Within r2SCAN, CsCuCdTe2 (space group I-4m2) is found to have a volume per atom of 32.5 A^3/atom.
NaLiZnCl4 (space group Pc) was studied in r2SCAN, of the electrons alone, at long wavelengths, where its n_max − n_min equals 0.014 and its refractive index equals 1.562.
Within r2SCAN+rVV10, Hf2SrSe4 (space group P2/m) is found to have a volume per atom of 25.6 A^3/atom.
Within r2SCAN, Y3LiSiSe6S (space group P63) is found to have a volume per atom of 22.5 A^3/atom.
NbZrC2 (space group R-3m) was studied in PBEsol, Reuss's bound at 300 K, where its Reuss lower bound on the bulk modulus at T = 300 K from GGA-PBEsol equals 270 GPa.
TaBr2F (space group C2/m) was studied in r2SCAN, where its transparency bandwidth above the lowest plasmon energy equals 3.75 eV, its bandwidth of hyperbolic dispersion equals 1.03 eV, its chroma √(a*² + b*²) equals 22, its CIE 1976 lightness (L*) equals 54, its color coordinate a* equals 3 and its b* equals 22.
Within r2SCAN, Ni5Lu (space group P6/mmm) is found to have a highest magnetic moment on any atom of 0.52 μB, a saturation magnetic polarisation J_s of 0.29 T, an abs(P(E_F)) of 52 % and an energy of the lowest non-ferromagnetic order relative to the ferromagnetic state of 28 meV per magnetic atom.
AlB2-type TiB2 (space group P6/mmm) was studied in PBEsol, where its ratio of the resistivity along the least conductive direction to that along the most conductive equals 1.26, its smallest principal value of the phonon-limited resistivity tensor at 300 K equals 5.92 micro-ohm cm and its resistivity of a square wire of width 8 nm at 300 K equals 31.1 micro-ohm cm.